| crystal | space group | system | functional | remark | result |
|---|---|---|---|---|---|
| Ru | Fm-3m | under a constant hydrostatic pressure of 8 GPa, in shear on (111) along [11-2], other stresses relaxed, stress and strain counted from the hydrostatic state | GGA-PBEsol | past the first instability in r2SCAN | true shear stress at a shear strain of 10.5% 17.1 GPa; true shear stress at a shear strain of 14% 21.7 GPa; true shear stress at a shear strain of 17.5% 24.8 GPa; true shear stress at a shear strain of 21% 26.1 GPa; true shear stress at a shear strain of 24.5% 25.2 GPa |
| indium monophosphide | F-43m | ordered alloy with N substituting for 1 of 8 P atoms, neutral In8P7N supercell, space group F-43m, (111)[11-2] shear, all other stress components relaxed | GGA-PBEsol | - | true shear stress at a shear strain of 28.9% 3.18 GPa; true shear stress at a shear strain of 29.8% 2.99 GPa; true shear stress at a shear strain of 31.5% 3.01 GPa |